DFT results

At the r2SCAN level, RhZn3Ga [P213] shows a volume-specific absorption cross-section σ_abs/V of a small sphere in H₂O (400–700 nm) of 12 μm²/μm³ and a volume-specific absorption cross-section σ_abs/V of a small sphere in H₂O (700–1350 nm) of 4.4 μm²/μm³.